Computed values

formula & space group & functional & result \\
\hline
alpha-cristobalite BeF2 & P41212 & DFT-r2SCAN & mean Bader charge (Be) 1.79 e; mean Bader charge (F) -0.90 e \\
Ca2SbS & R-3m, no. 166 & r²SCAN+rVV10 & mean Bader charge (Ca) 1.45 e; mean Bader charge (Sb) -1.36 e; mean Bader charge (S) -1.54 e \\
Mg4Rh3Pd & I4/mmm & DFT-r2SCAN & mean Bader charge (Mg) 1.58 e; mean Bader charge (Rh) -1.63 e; mean Bader charge (Pd) -1.45 e \\
KAuSe2 (potassium gold selenide) & P4/mbm, no. 127 & r²SCAN+rVV10 & mean Bader charge (K) 0.81 e; mean Bader charge (Au) 0.10 e; mean Bader charge (Se) -0.46 e \\
K7PaP4 & Pmn21 & r²SCAN+rVV10 & mean Bader charge (K) 0.74 e; mean Bader charge (Pa) 1.76 e; mean Bader charge (P) -1.74 e \\
NaTl2UCl6 & C2/m & r²SCAN+U & mean Bader charge (Na) 0.89 e; mean Bader charge (Tl) 0.78 e; mean Bader charge (U) 2.13 e; mean Bader charge (Cl) -0.76 e \\
Cs3Ag2CdCl9 (cesium silver cadmium chloride) & P-3m1, no. 164 & r²SCAN+rVV10 & mean Bader charge (Cs) 0.87 e; mean Bader charge (Ag) 0.84 e; mean Bader charge (Cd) 1.21 e; mean Bader charge (Cl) -0.61 e \\
Ba6AsS4 & Cmcm, no. 63 & r²SCAN+rVV10 & mean Bader charge (Ba) 1.33 e; mean Bader charge (As) -1.92 e; mean Bader charge (S) -1.48 e \\
intermetallic MgTi3Ir4 & R-3m, no. 166 & DFT-r2SCAN & mean Bader charge (Mg) 1.62 e; mean Bader charge (Ti) 1.59 e; mean Bader charge (Ir) -1.59 e \\
NiGeAs4 & P21/c & DFT-r2SCAN & mean Bader charge (Ni) 0.15 e; mean Bader charge (Ge) 0.50 e; mean Bader charge (As) -0.16 e \\
La3Y4S8 (lanthanum yttrium sulfide) & C2/m, no. 12 & DFT-r2SCAN & mean Bader charge (La) 1.64 e; mean Bader charge (Y) 1.84 e; mean Bader charge (S) -1.54 e \\
CsK2BP2 & C2/c & r²SCAN+rVV10 & mean Bader charge (Cs) 0.73 e; mean Bader charge (K) 0.79 e; mean Bader charge (B) -1.14 e; mean Bader charge (P) -0.59 e \\
intermetallic Co2MoAl & P4/mmm, no. 123 & DFT-r2SCAN & mean Bader charge (Co) -1.17 e; mean Bader charge (Mo) 0.46 e; mean Bader charge (Al) 1.88 e \\
C8H18Cl4Si2 & P-1, no. 2 & r²SCAN+rVV10 & mean Bader charge (Si) 2.16 e; mean Bader charge (C) -0.19 e; mean Bader charge (H) 0.02 e; mean Bader charge (Cl) -0.77 e \\
Fe2NbS3 (iron niobium sulfide) & P21/m, no. 11 & r²SCAN+rVV10 & mean Bader charge (Fe) 0.62 e; mean Bader charge (Nb) 1.54 e; mean Bader charge (S) -0.93 e \\
rhombohedral tricalcium silicate & R3m, no. 160 & DFT-r2SCAN & mean Bader charge (Ca) 1.59 e; mean Bader charge (Si) 3.30 e; mean Bader charge (O) -1.61 e \\